According to r2SCAN on HSE06 geometries, the Zr_Si defect in low quartz (silicon(IV) oxide) (charge -1, spin 1/2, about C2 symmetry, nucleus: O with 1 Si at 1.58 Å and 1 Zr at 2.02 Å, 2.02 Å from the atom with the most spin, mean of 2 alike) (remark: a lower, rearranged state exists; in a test radical the isotropic part was over 25% off the all-electron value) has an isotropic ¹⁷O hyperfine constant A_iso of -4.46 MHz and an anisotropic part b of the ¹⁷O hyperfine interaction (A∥ = a_iso + 2b) of -4.29 MHz.
At the HSE06 level, F on O's site next to a vacancy of O in monoclinic HfO2 (P21/c) (charge -2, spin 1/2, on the O site with 4 Hf at a mean 2.20 Å and the O site with 3 Hf at a mean 2.08 Å, about C1 symmetry, nucleus: O with 4 Hf at 2.08 to 2.26 Å, 2.13 Å from the atom with the most spin) shows an isotropic ¹⁷O hyperfine constant A_iso of -6.31 MHz, an anisotropic part b of the ¹⁷O hyperfine interaction (A∥ = a_iso + 2b) of -5.49 MHz, a CQ(¹⁷O) of -0.97 MHz, an EFG asymmetry parameter η of 0.34, a N↑ − N↓ in the atom's Voronoi cell of 0.074 electrons and an integrated s spin density inside the atomic PAW sphere of 0.001 electrons.